DFT-PBEsol predicts that Y substituting for Sc (13-fold site) in Sc4HfRu (space group P4/mmm) (1 in 16) has an electronic density of states near the Fermi level (within about 0.4 eV) of 1.087 states/eV per atom.
DFT-r2SCAN predicts that V₃Pd₄ (space group P6/mmm, #191) has an electronic density of states near the Fermi level (within about 0.4 eV) of 0.871 states/eV per atom.
DFT-r2SCAN predicts that Ba₂CaLaTe₄ (space group P2/m, #10) has an atomic volume of 38.1 Å³ per atom.
MACE-MPA-0 (machine-learned potential) predicts that the (112̄0) face of double hexagonal close-packed FeH (d_slab = 6.5 Å) has an E_surf of 2.06 J m⁻².
HSE12s gives the (010) face of Nb₂Co₃Cu (space group Ama2, #40) (d_slab = 12.3 Å) a work function Φ of 4.12 eV.
HSE12s gives the (110) face of Ag₂GeS₂Se (space group Cmc2₁, #36) (d_slab = 12.0 Å) a valence band maximum below the vacuum level of 6.48 eV.
rVV10 predicts that SrCaRu4Ga10 (space group C2/m) has an electronic density of states near the Fermi level (within about 0.4 eV) of 0.505 states/eV per atom.
DFT-PBEsol predicts that the (001) face of Li₂O (space group P4₂/mnm, #136) (d_slab = 18.4 Å) has an EA of 1.78 eV.
DFT-HSE06 predicts that substitutional Sb on the W site in WCrO₄ (space group Cmmm, #65) (1-in-4 replacement) (remark: not the ground state; doubtful: the cells may be in different spin or electronic states, so their differences needn't come from the stated change) has a substitution energy of 1.51 eV.
DFT-r2SCAN predicts that Bi substituting for Sb in AuSnSb (space group F-43m) (1 in 8) has an electronic density of states near the Fermi level (within about 0.4 eV) of 0.362 states/eV per atom.
DFT-r2SCAN predicts that Mn substituting for Ti in Ti3IrPdIn3 (space group P-6) (1 in 9) has an electronic density of states near the Fermi level (within about 0.4 eV) of 0.641 states/eV per atom, a spin polarization near the Fermi level of 5.45 %, a total spin magnetic moment of the cell of 4.704 μB and a largest local spin magnetic moment μ_spin of 4.144 μB.
HSE06+D3 predicts that Sr2ZnO2I2 (space group I4/mmm) has a calculated energy gap of 3.01 eV.